First-principles data

crystal; case; method; remark; result
Cu(111) (clean surface); inhibitor layer of HCOOH (bound by HCOOH → CHO2* + ½ H2), supercell area of 1.48 nm²; optB88-vdW//r2SCAN+rVV10; r2SCAN+rVV10 missed its lab check on layers' densities and losses; "reaction energy per additional molecule on increasing the coverage from 4.7 to 5.4 nm⁻² -0.65 eV; reaction energy per additional molecule on increasing the coverage from 5.4 to 6.1 nm⁻² -0.51 eV; reaction energy per additional molecule on increasing the coverage from 6.1 to 6.7 nm⁻² -0.28 eV; reaction energy per additional molecule on increasing the coverage from 6.7 to 7.4 nm⁻² 0.07 eV"
W(110) (clean surface); inhibitor layer of hexafluoroacetylacetone (enol) (bound by Hhfac → C5HO2F6* + ½ H2), supercell area of 1.48 nm²; rev-vdW-DF2//r2SCAN+rVV10; r2SCAN+rVV10 missed its lab check on layers' densities and losses; "reaction energy per additional molecule on increasing the coverage from 0 to 0.7 nm⁻² -3.62 eV; reaction energy per additional molecule on increasing the coverage from 0.7 to 1.3 nm⁻² -3.87 eV; reaction energy per additional molecule on increasing the coverage from 1.3 to 2 nm⁻² -3.68 eV; reaction energy per additional molecule on increasing the coverage from 2 to 2.7 nm⁻² -1.50 eV"
bare Cu2O(111) surface; ordered monolayer of the phosphonic acid C11H25O3P (R-PO(OH)2 → RPO3H* + H*, R = undecyl, H* on a surface anion); optB88-vdW on rev-vdW-DF2 geometries; "not checked against measurements; a non-stoichiometric surface may be more stable; a small difference, which magnifies errors; at one density or more, not every molecule is bonded to the surface; at one density or more, protons moved, so the layer isn't quite the equation's product; at one density or more, includes a rearrangement of the surface"; differential reaction energy per molecule from 3.23 to 4.84 molecules/nm² (negative = favorable) -2.9 eV
Mo(110) (clean surface); inhibitor layer of ethanol (bound by EtOH → C2H5O* + ½ H2), supercell area of 1.54 nm²; rev-vdW-DF2//r2SCAN+rVV10; r2SCAN+rVV10 missed its lab check on layers' densities and losses; "reaction energy per additional molecule on increasing the coverage from 5.2 to 5.9 nm⁻² -0.61 eV; reaction energy per additional molecule on increasing the coverage from 5.9 to 6.5 nm⁻² -0.30 eV"
a-Al2O3 with a surface OH coverage of 7.2 per nm²; inhibitor layer of bis(dimethylamino)dimethylsilane (bound by SiMe2(NMe2)2 + H* → SiC4H12N* + C2H7N), supercell area of 1.11 nm²; HSE06-D3(BJ)//r2SCAN+rVV10; "r2SCAN+rVV10 missed its lab check on layers' densities and losses; one patch of a glass that a learned potential made; the slab has a lower form"; reaction energy per additional molecule on increasing the coverage from 0 to 0.9 nm⁻² -1.42 eV
Ru(0001) (clean surface); inhibitor layer of methoxytrimethylsilane (bound by SiMe3(OMe) → SiC4H11O* + ½ H2), supercell area of 1.57 nm²; optB88-vdW//r2SCAN+rVV10; "r2SCAN+rVV10 missed its lab check on layers' densities and losses; a molecule has in effect broken"; "reaction energy per additional molecule on increasing the coverage from 0.6 to 1.3 nm⁻² -1.10 eV; reaction energy per additional molecule on increasing the coverage from 1.3 to 1.9 nm⁻² -1.15 eV; reaction energy per additional molecule on increasing the coverage from 1.9 to 2.5 nm⁻² -0.55 eV; reaction energy per additional molecule on increasing the coverage from 2.5 to 3.2 nm⁻² 1.01 eV"
a-SiO2 with a surface OH coverage of 4.1 per nm²; inhibitor layer of aniline (bound by aniline + OH* → C6H6N* + H2O), supercell area of 1.45 nm²; HSE06-D3(BJ)//r2SCAN+rVV10; "r2SCAN+rVV10 missed its lab check on layers' densities and losses; one patch of a glass that a learned potential made; the full layer is unfavourable at 200 °C and 100 Pa; the slab has a lower form; this layer may not form"; "reaction energy per additional molecule on increasing the coverage from 2.8 to 3.4 nm⁻² 0.17 eV; reaction energy per additional molecule on increasing the coverage from 3.4 to 4.1 nm⁻² 0.69 eV"
amorphous HfO2 with 6.7 OH per nm²; inhibitor layer of HCOOH (bound by HCOOH + OH* → CHO2* + H2O), 1.19 nm² cell; optB88-vdW//r2SCAN+rVV10; "r2SCAN+rVV10 missed its lab check on layers' densities and losses; one patch of a glass that a learned potential made"; "reaction energy per additional molecule on increasing the coverage from 5 to 5.9 nm⁻² -0.11 eV; reaction energy per additional molecule on increasing the coverage from 5.9 to 6.7 nm⁻² 0.17 eV"